Computed values

As measured, TiSi2 (Fddd) has a work function of 4 eV (approximate mid-value of reported values).
Task: estimate the RPBE result for a (001)-oriented C54 TiSi₂ surface [Fddd, No. 70] (10.7 Å thick film).
Answer: work function 3.6 eV

Q: What does PBE give for the (010) surface of Pt2GeSi [P21/m] (3.6 Å film)?
A: The work function is 4.8 eV.

Q: What does revPBE give for a (110)-oriented orthorhombic MnCoPdNi surface [Pmm2, No. 25] (6.4 Å thick film)?
A: The work function is 4.5 eV.

Q: What does vdW-DF-cx give for a (11-20)-oriented rhombohedral AuAlTe₂ surface [R3m, No. 160] (6.7 Å thick film)?
A: The work function is 4.7 eV.

Task: estimate the revPBE+D3(BJ) result for a sheet of α-AgF2 [Pbca] (2 layers).
Answer: work function 6.9 eV

Experiment gives Ti (P63/mmc) a work function of 4.33 eV (approximate).
Q: What does vdW-DF-cx give for a (111)-oriented fcc Ti surface (4.7 Å thick film)?
A: The work function is 4.4 eV.

Task: estimate the PBEsol result for a (0001) film of La (about 9 Å thick, with Ca for the outermost La).
Answer: work function 3.0 eV

Task: estimate the PBEsol result for a (11-20)-oriented trigonal BGaAlSb₃ surface [P3m1, No. 156] (6.2 Å thick film).
Answer: work function 4.5 eV

Q: What does rev-vdW-DF2 give for the (100) surface of ThSb2 [P4/nmm] (8.7 Å film)?
A: The work function is 5.0 eV.

Task: estimate the PBE result for the (11-20) surface of HfAuGa [P-6m2] (4.5 Å film).
Answer: work function 4.6 eV

Task: estimate the LDA result for a 2D sheet of monoclinic ZrSnS₂Se₂ [Pm, No. 6] (1L) (remark: doubtful).
Answer: work function 6.2 eV

Q: What does PBE give for a (010)-oriented orthorhombic Ag₃CuSn₂ surface [Immm, No. 71] (8.4 Å thick film)?
A: The work function is 4.2 eV.

Q: What does PBEsol give for a (010)-oriented orthorhombic NbAl surface [Cmmm, No. 65] (19.3 Å thick film)?
A: The work function is 4.2 eV.

Experimentally, Mg (P63/mmc) has a work function of 3.61 eV (contact potential difference).
Q: What does PBE+D3(BJ) give for the (10-10) surface of hcp Mg [P63/mmc] (22.0 Å film)?
A: The work function is 3.7 eV.

Task: estimate the LDA result for a (001)-oriented FeB-type ZrSi surface (10.6 Å thick film).
Answer: work function 4.1 eV

Q: What does PBE give for a (110)-oriented tetragonal TaWO₄ surface [I4₁md, No. 109] (9.8 Å thick film)?
A: The work function is 4.9 eV.

Task: estimate the PBE result for a (010)-oriented orthorhombic NaLaNi₂O₄ surface [Amm2, No. 38] (7.3 Å thick film).
Answer: work function 2.9 eV

Task: estimate the RPBE result for a (001)-oriented film of PdAg₂ (t_film ≈ 9 Å, surface ∥ parent {110}_cubic, outermost Ag → Li).
Answer: work function 2.6 eV

Q: What does r²SCAN give for a (001)-oriented orthorhombic ZrTi₄N₅ surface [Immm, No. 71] (7.6 Å thick film)?
A: The work function is 2.9 eV.

Q: What does PBEsol give for a (001)-oriented orthorhombic MoFe₂B₄ surface [Immm, No. 71] (18.8 Å thick film)?
A: The work function is 4.7 eV.

Experimentally, WN (phase not stated) has a work function of 5 eV.
Task: estimate the PBE result for a (11-20)-oriented hexagonal WN surface [P-6m2, No. 187] (7.2 Å thick film).
Answer: work function 4.5 eV

Task: estimate the PBE result for a (101)-oriented θ-Al₂Cu surface (7.6 Å thick film).
Answer: work function 4.5 eV

Q: What does r²SCAN+rVV10 give for a 2D sheet of monoclinic VSn₂SSe₅ [Cm, No. 8] (2-layer slab) (remark: doubtful)?
A: The work function is 5.9 eV.

Q: What does LDA give for a (010)-oriented orthorhombic AuCuIn₈ surface [C222, No. 21] (11.9 Å thick film)?
A: The work function is 4.1 eV.

Task: estimate the PBE result for a (110)-oriented tetragonal TiTaRuCo surface [P4mm, No. 99] (4.4 Å thick film).
Answer: work function 4.3 eV

Task: estimate the LDA result for a (001)-oriented film of Ag (ca. 8 Å thick, outermost silver exchanged for palladium).
Answer: work function 5.4 eV

Q: What does PBE give for a (110)-oriented cubic LiAg₂Cd surface [Fm-3m, No. 225] (9.4 Å thick film)?
A: The work function is 4.0 eV.

In the lab, Te (amorphous) shows a work function of 4.95 eV.
Q: What does PBEsol give for the (001) surface of Te [Pm-3m] (9.6 Å film)?
A: The work function is 4.5 eV.

Q: What does optB86b-vdW give for a 2D sheet of monoclinic HfNbSe₄ [P2/m, No. 10] (2-layer slab)?
A: The work function is 5.2 eV.

Task: estimate the r²SCAN result for a (010)-oriented film of Ag₂InSn (slab thickness of about 10 Å, indexed in the ordered cell, In atoms nearest the surface replaced with Sb).
Answer: work function 4.3 eV

Task: estimate the optB88-vdW result for a (100)-oriented film of NaGa₄ (ca. 8 Å thick, outermost gallium exchanged for aluminum).
Answer: work function 4.0 eV

Task: estimate the LDA result for a (100)-oriented film of WGeSi (ca. 8 Å thick, outermost germanium exchanged for platinum).
Answer: work function 5.1 eV